First-principles data

Calculations on a (110)-oriented Sc11Ru4 surface (Fm-3m) with DFT-r2SCAN yield a specific surface energy of 1.58 J/m2.
With DFT (LDA), we obtain for BaPd2In (Pnma) a bulk modulus K of 70 GPa.
Calculations on a (10-14)-oriented ZnInAsSe surface (R3m) with r²SCAN+rVV10 yield a specific surface energy of 0.75 J/m2.
Calculations on PaC (protactinium monocarbide) (Fm-3m) with DFT-r2SCAN yield a V/N of 16.4 Å^3/atom.